DFT results

Task: estimate the LDA result for the (10-10) surface of K2AgNiBr6 (R-3) (4.2 Å film).
Answer: conduction band minimum below the vacuum level 6.35 eV

Q: What does MACE-MPA-0 (machine-learned potential) give for Mo replacing W (Mo_W) (6-fold site) in a sheet of STeW (1 in 12)?
A: The substitution energy is -0.52 eV.